DFT results

| crystal | case | functional | remark | added-electron orbital character not attributable to occupied free-atom shells (geometry-optimized anion) [%] | rms radius of the added electron's orbital at the anion equilibrium geometry [Å] |
|---|---|---|---|---|---|
| gaseous SnMe3(NH2) | name: amidotrimethyltin | ωB97M-V//ωB97X-D3(BJ) | the ion is at best metastable | 12 | 2.6 |